BBa₂BrO₃ [P3̄m1], O antisite on the Br site (OBr)
functional: r²SCAN with HSE06 band edges
transition level above valence band (0/-1): 1.38 eV
transition level below conduction band (0/-1): 3.50 eV

GeSc₂Se₄ [Fd3̄m], As on the Ge site (AsGe)
functional: r²SCAN+rVV10 with HSE06 band edges
remark: further charges may be stable
transition level above valence band (+1/-1): 0.29 eV
transition level below conduction band (+1/-1): 0.96 eV